DFT results

With r2SCAN ΔSCF on HSE06 geometries, we obtain for a Si atom (bonded to 2 O at 1.65 to 1.66 Å and 2 Si at 2.31 to 2.35 Å; 0.7 Å from the defect's centre; 0.9 Å into the Si from the interface) at a regular Si-Si bond with added F (charge -1; 0.4 Å into the Si from the interface) in a stack of Si(001)–SiO₂ interface model 3 (remark: atoms' shifts narrowly missed their lab check; one small model of the interface; the passivant doesn't stay bonded at the defect; the named bond stays whole, and another breaks; the frozen core made Si's shifts 12% too large in test molecules) a core-level Si 2p binding-energy shift (relative to the same atom without the defect) of -0.34 eV.